Computed values

- amorphous HfO2 with 6.7 OH per nm², reaction O-H* + BuCCH → O-(BuCCH·H)* (BuCCH = 1-hexyne), 1.19 nm² cell, gas at 10 Pa: transition-state theory on optB88-vdW//r²SCAN+rVV10 (remark: r2SCAN+rVV10 missed its lab check on sticking probabilities; a lower path may exist; one patch of a glass that a learned potential made) log₁₀ of the net reaction rate per surface site (s⁻¹) at 150 °C, side reactions ignored -9.5, log₁₀ of the net reaction rate per surface site (s⁻¹) at 250 °C, side reactions ignored -8.1, log₁₀ of the net reaction rate per surface site (s⁻¹) at 350 °C, side reactions ignored -7.1, log₁₀ of the net reaction rate per surface site (s⁻¹) at 450 °C, side reactions ignored -6.4
- otherwise hydrogen-terminated Si(110) surface, loss peak (mostly the Si-H stretch of SiH bonded to three Si; the higher in wavenumber of 2 such) in the infrared difference spectrum (after less before, reacting groups only, field normal to the surface, 20 cm-1 line width) of the step SiH2Cl* → SiH* + HCl(g) (at two bonded surface atoms (Si-SiH2Cl and Si-H)), 1.3 nm² cell: r²SCAN+rVV10 (remark: not checked against measurements; this method's intensities are noisy on Si and Ge, and weak ones by twofold or more; the product may have lower forms) equivalent single-line IR intensity of the bleach (peak-height basis, per cell) 9.7 km/mol
- the reaction NiO(Me-amd)* → Ni(Me-amd)* + O* on Ni(111), Me-amd: N,N'-dimethylacetamidinate: optB88-vdW//rev-vdW-DF2 (remark: the same calculation in rev-vdW-DF2 missed its lab check) ETS − EIS, with the adsorbed reactant as initial state 0.33 eV
- a vacancy of O at the 180° domain wall on (10-10) in wurtzite ZnO, the zigzag inversion boundary IDB*, charge +2, one defect per 101 Å² of wall, wall moving held flat: r²SCAN+rVV10 (remark: not checked against measurements) domain-wall motion barrier without the defect, for the same wall area 1.500 eV
- amorphous SiO2 with 4.1 Si-CH3 groups/nm², Si atom (in a molecule with no bond to the surface; bonded to 4 O) of intact adsorbed Si(OEt)4, coverage 0.69 per nm²: HSE06 ΔSCF on r²SCAN+rVV10 geometries (remark: not checked against measurements; one small patch, and a learned potential made the glass) core-level Si 2p3/2 binding-energy shift (relative to Si bonded to 4 O in gaseous Si(OEt)4) -0.62 eV
- amorphous In-Ga-Zn oxide (In:Ga:Zn = 2:1:1), In atom (bonded to 6 O; to 5 O without the defect; 2.90 Å from the defect) at interstitial H (charge -1; as a hydroxyl; nearest metals Zn at 2.4 Å, Ga at 2.9 Å, In at 2.9 Å, In at 2.9 Å and In at 3.0 Å): r2SCAN (remark: not checked against measurements; a learned potential made the glass; it may ionize in a larger cell; metals trap two of the electrons, and in HSE06 such forms are almost never as stable as charge +1; without the cell's charged background, about 0.2 eV higher per unit of positive charge; with the core hole its sign may differ) initial-state contribution to the In 1s binding energy shift from the average over In atoms in the defect-free film -0.02 eV, initial-state indium 1s core-electron binding energy minus that of the same atom without the defect -0.16 eV
- clean (110) facet of W, reaction Ru(EtCp)2 → Ru(EtCp)* + EtCp* (Ru(EtCp)2 = bis(ethylcyclopentadienyl)ruthenium) at a full inhibitor layer of pyridine (bound by pyridine → C5H4N* + ½ H2; 4.7 per nm²), 1.48 nm² cell: r²SCAN+rVV10 (remark: not checked against measurements; from a constrained structure, not a true saddle; the inhibitors move aside, over an unknown barrier) TS energy relative to separated reactants 7.83 eV, activation barrier relative to the adsorbed state 8.59 eV, inhibitor-induced shift in transition-state energy (inhibited minus uninhibited surface, each at its best site) 11.24 eV
- gas-phase reaction Al(N(CH3)2)2(CH3) → Al(N(CH3)2)(CH3N)(CH3) + CH3: r²SCAN+rVV10//PBE0-D3(BJ) (remark: not checked against measurements) ΔrH(298 K) 324.9 kJ/mol
- vanadium aluminum carbide (V2AlC) (P6_3/mmc, no. 194), H bound to the Al vacancy, H next to 3 V, including the vacancy's formation, H taken from H2 gas, removed Al referred to the pure element: r2SCAN (remark: not checked against measurements) solution energy without ZPE correction 2.22 eV, solution energy E_sol including zero-point energy 2.29 eV
- isolated neutral Si–Cd diatomic system, lowest electronic state found, relative to the separate atoms: scalar-relativistic r²SCAN (remark: not checked against measurements) potential energy of interaction with the atoms 0.5 Å apart 1253.1 eV, potential energy of interaction with the atoms 0.6 Å apart 722.8 eV, potential energy of interaction with the atoms 0.7 Å apart 446.0 eV, potential energy of interaction with the atoms 0.8 Å apart 280.9 eV, potential energy of interaction with the atoms 0.9 Å apart 172.4 eV, potential energy of interaction with the atoms 1 Å apart 107.1 eV
- C at the bcc Mo Σ13 (431)[-111] symmetric tilt boundary, one solute atom per 1.01 nm²: RPBE (remark: only its sign in r2SCAN was checked against measurements) free-surface minus interface segregation energy per solute atom (Rice-Wang, negative = embrittling), with the most stable site on either fracture surface 0.12 eV
- iridium (Ir) (Fm-3m, no. 225), interstitial I (I_i) diffusion, on the way I takes a site of Ir and pushes that atom out: PBEsol on rescaled r²SCAN geometries (remark: not checked against measurements; the small cell strains the interstitial, raising its energy; the small cell strains the saddle, raising its energy) Em (3D diffusion, without ZPE) 1.74 eV, ZPE-corrected 3D migration barrier (ZPE from r2SCAN) 1.73 eV
- Ir6/Cu(100), unreacted with the surface: RPBE (remark: the same calculation in r2SCAN+rVV10 missed its lab check; a larger cell may hold a lower, longer shape) energy of the heaped or upright form less the flat-lying form 1.31 eV
- carbon (C) (Fd-3m, no. 227), substitutional Sb impurity (SbC), net spin 0 μB at charge +1 and 1 μB at charge 0: r2SCAN (remark: one charge would lose its carrier to a band; depends on the cell's size; such values missed their lab check) full width at half maximum of the emission band at 0 K for hole capture at charge 0 0.17 eV
- a free-standing (101) film of 6 cation layers cut from tetragonal (P42/nmc) HfO2, indexed on a 3.6 × 3.6 × 5.2 Å cell, bare, doped with 1 Al for Hf and 1 F for O per 45 Å² cell, dopants in the outermost cation layer: r²SCAN+rVV10 (remark: not checked against measurements; the doped film is only metastable) shortest aluminum–fluorine distance 3.28 Å, average change in the vectors between bonded atoms far from any dopant 0.01 Å
- the reaction Ni(iPr-dad)2(g) + 6 SiH2Cl2(g) → NiSi2(s) + iPr-dad(g) + 4 SiHCl3(g) + CH3CHCH2(g) + CH2CCH2(g) + 2 HCN(g) + 6 H2(g), iPr-dad: 1,4-diisopropyl-1,4-diazabutadiene: ωB97M-V with measured sublimation enthalpies and rev-vdW-DF2's formation energy of the solid (remark: this method missed its lab check) ΔH_rxn(298 K) 3.44 eV
- amorphous Ga-Zn oxide (Ga:Zn = 5:1), O atom (bonded to 3 Ga at 1.85 to 1.99 Å) (the higher in coupling of 2 such), defect-free, quenched sample 1: r2SCAN (remark: such values missed their lab check; a learned potential made the glass) C_Q (e²qQ/h) of ¹⁷O 5.85 MHz, asymmetry ηQ of the quadrupole coupling tensor 0.52
- tetragonal (P42/nmc) ZrO2 with Zn on 3.12% of the cation sites and compensating vacancies on 1.56% of the O sites, stress-free, one quasi-random Zr31ZnO63 cell: r²SCAN+rVV10 mean Z* of Zn 2.35 e, mean Z* of Zr 5.42 e, mean Z* of O -2.70 e
- dissociation of adsorbed SiI4 into SiI3* and I* on Si-terminated TaSi2(10-12): harmonic transition-state theory on r²SCAN+rVV10//rev-vdW-DF2 (remark: the same calculation in rev-vdW-DF2 missed its lab check on barriers; the surface itself rearranges; it probably has a faster way to split) base-10 logarithm of the per-site reverse rate constant in s⁻¹ at 300 °C and unit coverages -3.4
- gaseous RuF(CO), name: carbonylfluororuthenium: ωB97M-V without VV10//ωB97X-D3(BJ) (remark: not checked against measurements) static electronic polarizability (αxx + αyy + αzz)/3 7.62 Å3
- individual Ru atom on a substrate-free, vacancy-free h-BN single layer, where it lands: r²SCAN+rVV10 (remark: this method missed its lab check) distance from the sheet's mid-plane 1.80 Å
- gas-phase reaction TiBr4 + H2S → TiBr3(SH) + HBr: ωB97M-V//PBE0-D3(BJ) (remark: not checked against measurements) ΔH_rxn at 298 K 53.1 kJ/mol, ΔrG (298 K, 1 bar) 47 kJ/mol, ΔrG (500 K, 1 bar) 42 kJ/mol, ΔrG (700 K, 1 bar) 37 kJ/mol
- tantalum ruthenium telluride TaRuTe4 (Pmn2_1, no. 31), r2SCAN structure, axes a < b < c: LAK (remark: without dispersion, so weakly bound layers or chains may lie too far apart) average carrier speed at the Fermi level 2.97 ×10⁵ m/s
- gas-phase reaction Ir(hfac)(C2H4)2 → Ir(C2H4)2 + hfac, hfac: hexafluoroacetylacetonato: a collision-limit estimate on ωB97M-V//PBE0-D3(BJ) (remark: not checked against measurements) upper-limit estimate of log10(k∞ / s⁻¹) at T = 200 °C -20.7, upper-limit estimate of log10(k∞ / s⁻¹) at T = 300 °C -13.3, upper-limit estimate of log10(k∞ / s⁻¹) at T = 400 °C -8.1